At the r²SCAN level, Al at the Σ5 (310)[001] symmetric tilt grain boundary in bcc Mo (substituting for Mo, 1.27 solute atoms per nm²) shows a shortest Al-Mo distance of 2.58 Å, a Bader charge of the Al solute of 1.11 e and an expansion normal to the boundary, relative to the clean one of 0.00 Å.